DFT results

Compound, Symmetry, System, Method, Remark, ΔEf [eV]
ZrNi5Zn7, "C2, monoclinic", "neutral V_Zn (next to 4 Ni, 9 Zn and 1 Zr), 26-atom cell, from the pure elements", r2SCAN, -, 1.41
Ba4BiTeO, "Cmcm, orthorhombic", "neutral V_Ba (13-fold site), 28-atom cell, from the pure elements", SOGGA11, doubtful: it includes the strain energy of another functional's geometry, 0.35
ZnN6, "C2, monoclinic", "neutral V_N (site 6 of 8), 42-atom cell, Zn-rich", SevenNet-l3i5 (machine-learned potential), -, -0.94
Cd5Zn5S8Se2, "Cm, monoclinic", "neutral V_Se (site 1 of 2), 40-atom cell, from the pure elements", HSE06, doubtful: it includes the strain energy of another functional's geometry, 2.96